Calculated properties

When Fe₂PbP₄O₁₄ in P1̄ is calculated with mBEEF (remark: not the ground state), the highest spin magnetic moment among all atomic sites is 4.236 Bohr magnetons.